Zn₈Se₇Te [R3m, no. 160], ε_[0001] = -1.5%, uniaxial by Stillinger-Weber (force field) -> strain energy 1.325 meV per atom, uniaxial normal stress (compression negative) -1.194 GPa